Sr3In2O5F2 (I4/mmm, tetragonal) by DFT (r2SCAN) -> conduction-band effective mass 0.35 m0
Ba3Al3N5 (P-1, triclinic) by DFT (r2SCAN) -> conduction-band effective mass 1.30 m0
Li4Dy3YS8 (R-3m, rhombohedral) by DFT (r2SCAN) -> conduction-band effective mass 0.49 m0
Sr2TiVO6 (C2/m, monoclinic) by r²SCAN+U -> conduction-band effective mass 0.80 m0